crystal; space group; method; volume [Å³/atom]
NaLa2InTe4; P2/m, no. 10; MACE-MPA-0 (machine-learned potential); 37.1